First-principles data

Calculations on MnPt12In3 (#229) with Meep, on r2SCAN yield a wire-grid extinction ratio (ER) at λ = 248 nm of 22.5 dB and a wire-grid transmission for the passed polarisation at 248 nm of 44 %.

Calculations on Er7IrI12 (#148) with HSE06 hybrid DFT yield a calculated density of 6.30 g/cc and a decomposition energy (negative if stable) of -9 meV atom⁻¹.

Calculations on G-phase Ta6Fe16Si7 (Fm-3m) with r2SCAN meta-GGA yield a volume of 12.5 Å3/atom.

Calculations on Ga3SiCN3 (P3m1) (no spin) with HSE06+D3 yield a calculated lowest direct bandgap of 2.99 eV and a calculated density of 5.59 g/cc.

Calculations on Mg4CoCu3 (Pmm2) with Meep, on r2SCAN yield a wire-grid extinction ratio (ER) at λ = 248 nm of 14.0 dB and a wire-grid transmission for the passed polarisation at 248 nm of 43 %.

Calculations on Pd3Ag5 (Cmmm) with r2SCAN+rVV10 yield an ωp,mid/ωp,max (principal values) of 0.99, a solar absorptance αs (flat surface) of 35 %, a T_vis (daylight, 10 nm thick film) of 34 %, a plasmonic quality factor −ε1/ε2 at 633 nm of 0.43, a reflectance at 633 nm of 58 % and a variation of reflectance R with polarisation at 633 nm of 2 points.

With HSE06 hybrid DFT, we obtain for MgGeAs2 (I-42d) a calculated lowest direct bandgap of 1.51 eV, a calculated band gap with SOC of 1.44 eV, a calculated density of 4.15 g/cc and a decomposition energy (negative if stable) of 8 meV atom⁻¹.

As measured, Ti2InC (P63/mmc) has a resistivity of 20 μΩ cm (300 K). With phonons alone in r2SCAN, at 300 K, we obtain for Ti2InC MAX phase an electron mean free path λ (300 K) of 18.3 nm and a phonon-limited electrical resistivity at room temperature of 11.78 μΩ-cm.

Calculations on MgZr(BO3)2 (#148) with MPB, on r2SCAN with the gap of HSE06 yield a lower wavelength bound of a waveguide's anomalous-dispersion regime of 580 nm.

With r2SCAN+rVV10, we obtain for the (11-23) surface of Ta8Os (#148) an E_surf of 3.02 J m-2.

With Boltzmann equation in r2SCAN, we obtain for LaYO3 (P3m1) (temperature: 300) a Tr(κL)/3 (r2SCAN, T = 300 K) of 4.29 W/(m K), a minimum principal component of κph(300 K) from the BTE at the r²SCAN level of 4.15 W/(m K), a max-to-min anisotropy ratio of the phonon thermal conductivity at room temperature from r²SCAN BTE calculations of 1.10, a ⟨Γ/ω⟩ (phonon BTE, r2SCAN, 300 K) of 3.87 % and a ratio of coherence conductivity κc to total lattice thermal conductivity κL at room temperature (BTE with the r2SCAN functional) of 7.25 %.

Calculations on Li6Sr5 (Cmmm) with r2SCAN meta-GGA yield an ωp,min over all directions of 3.42 eV, a free-carrier plasma frequency along the direction where it is highest of 4.31 eV, a ħω_p,a of 4.31 eV, an ωp,b of 3.49 eV, an ωp,c of 3.42 eV and an rms group velocity of electrons at the Fermi energy of 5.25 10⁵ m/s.

Calculations on CdNiP2O7 (#5) with r2SCAN+U (remark: without LO-TO splitting) yield an ω_max(Γ) of 1120 cm⁻¹.

When SrMoO3 (Pm-3m) is measured, the shear modulus is 70 GPa (cubic perovskite). With r2SCAN meta-GGA, we obtain for cubic SrMoO3 (#221) a G of 88 GPa and a Young's modulus (Y) of 228 GPa.

With r2SCAN+DMFT at 600 K with a fixed double counting, paramagnetic, from the conductivity under 0.5 eV, we obtain for MnPd2 (Pnma) (double counting: fixed, kelvin: 600, wavelength: 300) a ħω_p (DMFT, σ(ω) integrated from 0 to 0.5 eV) of 4.23 eV.

With PET-MAD, in a cluster expansion on structures that the potential relaxed and DFT didn't, we obtain for Th2SiS (#141) (pair: S Si) an E_ord (MLIP-CE) of 23 meV atom⁻¹.

Calculations on PdTeSe (#164) (spin-orbit: if heavy) with the bands' velocities (r2SCAN, with PBEsol's spin-orbit correction) yield a bare plasma frequency from the r2SCAN functional, after any correction for spin-orbit effects of 4.41 eV.

With r2SCAN linear response, Monte Carlo, we obtain for inverse Heusler Fe2CoGa (transition: Curie) a TC (linear response) of 1257 K.

With r2SCAN meta-GGA, we obtain for CaAu4Cd2 (I4/mmm) a ΔEf of -0.49 eV/atom.

Calculations on Ge3Te4 (#1) with HSE06 hybrid DFT yield a calculated energy band gap of 0.00 eV.

With r2SCAN meta-GGA, we obtain for Ti10In3Sb3 (#189) a G of 48 GPa and a Young's modulus (Y) of 125 GPa.

Calculations on Cs3FeO3 (#14) with r2SCAN meta-GGA yield a largest site-resolved magnetic moment of 3.53 μB, a μ_0M_s of 0.00 T and an energy advantage of parallel spin alignment over the best alternative arrangement of -77 meV per magnetic atom.

With r2SCAN's bands fitted to HSE06's (with spin-orbit coupling), we obtain for ThOTe (#129) (temperature: 600, bands: hse06, doping: 20) a band gap (+) or band overlap (−) of the band structure used, in HSE06 with SOC of 0.15 eV.

Calculations on Pb3Ti2O7 (#36) with r2SCAN meta-GGA yield a ΔEf of -2.28 eV/atom.

Calculations on Lu2Si2O7 (C2/m) with an optimally tuned hybrid (PBE-based) yield a tuned amount of Fock exchange in the short range of 33.5 % and a Wannier function spread (tuning orbital) of 0.93 Å².

Calculations on the (011) surface of HfZrO (#14) with r2SCAN meta-GGA yield a work function φ of 2.75 eV.

With DD-RSH-CAM with spin-orbit coupling, we obtain for ordered Mg0.4Zn0.6Se0.2S0.8 (#36) a calculated energy band gap of 4.30 eV.

With the Boltzmann equation for a metal (r2SCAN, scaled by Ziman's formula, with PBEsol's spin-orbit correction), we obtain for HfTa3Ga2 (P-6m2) (spin-orbit: if heavy) a phonon-limited resistivity at 77 K from the Ziman formula (r2SCAN, including any spin-orbit correction) of 10.64 μΩ-cm.

With r2SCAN meta-GGA, we obtain for Ca7Ge3N2 (#65) a net magnetic moment μ of 0.00 μB/atom.

Calculations on Ag2CdO4 (I41/amd) with r2SCAN meta-GGA yield a volume of 14.4 Å3/atom.

With r2SCAN meta-GGA, we obtain for ordered GaSb0.125P0.875 (#216) a phononic thermal conductivity κph parallel to the crystallographic a axis at room temperature from the BTE at the r2SCAN level of 37.01 W/(m K), a BTE-calculated b-direction phonon thermal conductivity κph at room temperature in r2SCAN of 37.01 W/(m K), a c-axis phonon thermal conductivity κph at room temperature (Boltzmann transport equation, r²SCAN meta-GGA) of 37.01 W/(m K), a Λ50 at room temperature (phonon BTE, r2SCAN) of 357.8 nm, an average lattice thermal conductivity κL at room temperature without isotope scattering (Boltzmann transport equation, r2SCAN) of 38.86 W/(m K) and a four-phonon (4ph) share of scattering among the phonons responsible for heat transport at room temperature from the Peierls–Boltzmann equation in r2SCAN of 9.7 %.

Calculations on ZrCo4B4 (#86) with r2SCAN meta-GGA yield a ΔEf of -0.45 eV/atom.